First-principles data

| Compound | Symmetry | System | Theory | Remark | Result |
|---|---|---|---|---|---|
| VNi₂Ge | - | (010) film, approximately 8 Å thick, indexed in the unit cell of the ordered structure | r²SCAN | - | calculated band gap E_g 0.0 eV |
| ZrTiAu₂In₄ | Cmmm, #65 | - | PBEsol | - | average volume per atom 19 Å^3/atom |
| InGa₃TeS₃ | P3m1, #156 | substitutional Zn impurity at the Ga site (site 1 of 3), 1 out of 12 | r²SCAN+rVV10 | - | calculated maximum bandgap in the neighbourhood of the Fermi energy 1.141 eV; calculated gap between the highest occupied and lowest unoccupied levels 0.000 eV |
| CrIr(110) surface | P4/mmm, #123 | film thickness 5.6 Å | PBEsol | doubtful | spin polarisation near the Fermi level 11.55 %; largest single-site spin moment (m_max) 2.280 μ_B |
| Sc₂FeIn(110) surface | P4/mmm, #123 | film thickness 4.5 Å | r²SCAN | - | density of states within about 0.2 eV of the Fermi energy 0.869 states/eV per atom |
| ZrTaC₂ | - | (010) film, around 9 angstroms thick, outermost tantalum swapped out for tungsten | r²SCAN | - | density of states within about 0.2 eV of the Fermi energy 0.289 states/eV per atom |
| trigermanium tetranitride | I4₁/amd, #141 | substitutional B impurity at the Ge site (4-fold site), 1 out of 12 | HSE06 | doubtful: it includes the strain energy of another functional's geometry | substitutional energy 2.7 eV |
| Mg₂NiCoSb₂ | Ibam, #72 | - | HSE06 | doubtful: it includes the strain energy of another functional's geometry | heat of formation -0.4 eV per atom |